Compound & Case & Theory & Remark & Result \\
\hline
MnP-type NiSi(010) capped with a thin melt-quenched Si$_{3}$N$_{4}$ layer & overlayer of 49 atoms/nm², configurational average (n = 2), 114 Å² surface supercell & r²SCAN & a learned potential made the layer & mean Ni-N bond length between added atoms and the substrate 2.17 Å; mean Ni-Si bond length between added atoms and the substrate 2.37 Å; mean Si-N bond length between added atoms and the substrate 1.78 Å; mean Si-Si bond length between added atoms and the substrate 2.48 Å \\
Si-terminated MnP-type NiSi(001) under a thin melt-quenched TiN layer & overlayer of 45 atoms/nm², averaged over 2 samples, substrate cut with its top layer 0.59 Å above the next (Ni) layer, surface cell area 103 Å² & r²SCAN & a learned potential made the layer; the bare face reconstructs in this cell & mean Ni-N bond length between added atoms and the substrate 2.12 Å; mean Ni-Ti bond length between added atoms and the substrate 2.92 Å; mean Si-N bond length between added atoms and the substrate 1.86 Å; mean Si-Ti bond length between added atoms and the substrate 2.74 Å \\